Calculated properties

With revTPSS, we obtain for the (110) surface of rock-salt LiCl in Fm-3m (14.3 Å film) an E_vac − E_VBM of 6.79 eV.